Calculated properties

[r²SCAN+U ΔSCF] AlGaLu₂O₆ (P2₁/c, No. 14): Stokes shift of Eu²⁺ = 0.71 eV